Computed values

| Crystal | System | Functional | Remark | Gallium-71 quadrupolar coupling C_Q [MHz] |
|---|---|---|---|---|
| low-density amorphous structure of InGaZnO4 at 5.53 grams per cubic centimetre | Ga atom (bonded to 4 O at 1.83 to 1.86 Å), defect-free, melt-quenched sample 5 | LAK on r²SCAN geometries | such values missed their lab check; a learned potential made the glass | -5.4 |